First-principles data

According to PET-MAD-S 1.6+D3(BJ) (machine-learned potential), BiSbSeTe2 (Cm) has a volume of 31.8 Å³/atom.
According to HSE06@PBE, Na4P3Br3 (Imm2) has a computed smallest direct gap of 2.434 eV.
According to DFT (PBEsol), MnCuAs (Pmm2) has a longest distance from As to its first shell of neighbours of 2.621 Å.
At the DFT (PBE) level, Nb4VC5 (R-3m) (at 6 GPa) shows a density of states within about 0.2 eV of the Fermi level of 0.411 states/eV per atom.
At the GLLB-SC level, hexagonal Na3Sb (P63/mmc) ((0001)-plane biaxial strain: +1.6%, cell clamped out of plane) shows a computed band gap of 1.85 eV. In the lab, unstrained Na3Sb (α, P63/mmc) shows a band gap of 1.1 eV.
At the DFT (PBE) level, InGaAlP3 (Cm) (at 2 GPa) (remark: without LO-TO splitting) shows a highest zone-center phonon frequency of 428 cm-1.
According to DFT (PBE), SnGe3O8 (Cmmm) (-4.5% uniaxial strain along [001]) (remark: without LO-TO splitting) has a highest zone-center phonon frequency of 782 cm-1.
At the DFT (PBE) level, NiPtGeSi (Pm) (5 GPa) shows a longest distance from Ge to its first shell of neighbours of 2.721 Å and a change in volume of -3.022 %.